DFT results

We ran LDA on HfCoGe (P-62c) and found that its electronic density of states near the Fermi level (within about 0.4 eV) is 0.452 states/eV per atom. When As2BaCaZn (Cmc2_1, no. 36) is calculated with HSE06 (remark: doubtful: it includes the strain energy of another functional's geometry), the ΔH_f is -1.14 eV/atom.